r²SCAN ΔSCF run on tetragonal O3SrTi, Ag dopant on a Ti site, charge +1, atom: Ag with 6 O at 1.98 Å, part of the defect (remark: such values missed their lab check, which had only other elements; metastable, as the same atoms form a lower defect) finished: Ag 3d BE shift due to initial-state effects, relative to the Ag-on-Ti defect at q = -3 = 7.48 eV